Calculated properties

compound & case & method & remark & log10 of the rate of crossing the barrier in s⁻¹ (from the gas at 1 Torr, per free site, 400 °C) & log10 of the rate of crossing the barrier in s⁻¹ (from the gas at 1 Torr, per free site, 600 °C) & log10 of the rate of crossing the barrier in s⁻¹ (from the gas at 1 Torr, per free site, 800 °C) & log10 of the rate of crossing the barrier in s⁻¹ (from the gas at 1 Torr, per free site, 1000 °C) \\
\hline
H-passivated Si(110) & reaction GeCl2(g) + H* → GeHCl2* (insertion in a surface bond) at a surface Si atom, 1.25 nm² supercell & transition-state theory on RPBE//r2SCAN+rVV10 & not checked against measurements & -10.5 & -7.7 & -5.9 & -4.7 \\